Simulation summary

formula	space group	theory	theoretical band gap E_g [eV]
NaSCN	Pmn21	hybrid DFT (HSE06)	5.11
HfPtSe2S2	R-3m	r2SCAN+D4	0.71
CaSiF6	R3	hybrid DFT (HSE06)	10.33
HgLi2GeTe4	I-4	hybrid DFT (HSE06)	1.73